DFT results

When aqueous [Zn(C4H4O5)(H2O)5] (octahedral, singlet, ligand bound by 1 carboxyl O, protonated at alcohol O; ligand, in any protonation state: L-malate) is calculated with B3LYP-D4/C-PCM with 12 explicit outer waters, the average distance from zinc to the coordinated carboxyl oxygen is 2.083 Å, the average Zn–OH₂ bond length is 2.149 Å, the number of hydrogen bonds accepted from the solute by outer-shell water molecules is 7 and the total number of HBs accepted from the outer solvating waters is 9.

We ran B3LYP-D4/C-PCM with 12 explicit outer waters on the uncharged aqueous species [Zn(C$_4$H$_4$O$_6$)(H$_2$O)$_5$] (octahedral, singlet, ligand bound by 1 carboxyl O, protonated at alcohol O ×2; ligand, in any protonation state: L-tartrate) and found that its average distance from zinc to the coordinated carboxyl oxygen is 2.147 Å, its average Zn–OH₂ bond length is 2.132 Å, its number of hydrogen bonds accepted from the solute by outer-shell water molecules is 7 and its total number of HBs accepted from the outer solvating waters is 7.

When the uncharged aqueous species [Zn(C$_3$H$_5$NO$_2$S)(H$_2$O)$_2$] (trigonal bipyramidal, singlet, ligand bound by 1 amine N, 1 carboxyl O and 1 thiol S; ligand, in any protonation state: L-cysteinate) is calculated with B3LYP-D4/C-PCM with 12 explicit outer waters, the average distance from zinc to the coordinated carboxyl oxygen is 2.147 Å, the average distance from zinc to the coordinated amino nitrogen is 2.171 Å, the mean bond length from Zn to the ligand's thiol S is 2.350 Å, the average Zn–OH₂ bond length is 2.095 Å, the number of hydrogen bonds accepted from the solute by outer-shell water molecules is 5 and the total number of HBs accepted from the outer solvating waters is 7.

When [Zn(C$_6$H$_4$NO$_2$)(H$_2$O)$_4$]⁺ in aqueous solution (octahedral, singlet, ligand bound by 1 carboxyl O and 1 ring N; ligand, in any protonation state: picolinate) is calculated with B3LYP-D4/C-PCM with 12 explicit outer waters, the average distance from zinc to the coordinated carboxyl oxygen is 2.119 Å, the mean length of the bonds between Zn and the ligand's endocyclic N is 2.137 Å, the average Zn–OH₂ bond length is 2.152 Å, the number of hydrogen bonds accepted from the solute by outer-shell water molecules is 8 and the total number of HBs accepted from the outer solvating waters is 4.

When [Zn(C$_2$H$_3$O$_3$)(H$_2$O)$_4$]⁺ in aqueous solution (octahedral, singlet, ligand bound by 1 alcohol OH and 1 carboxyl O, protonated at coordinated alcohol O; ligand, in any protonation state: glycolate) is calculated with B3LYP-D4/C-PCM with 12 explicit outer waters, the average distance from zinc to the coordinated carboxyl oxygen is 2.081 Å, the mean bond length from Zn to the ligand's alcohol OH is 2.122 Å, the average Zn–OH₂ bond length is 2.143 Å, the number of hydrogen bonds accepted from the solute by outer-shell water molecules is 8 and the total number of HBs accepted from the outer solvating waters is 4.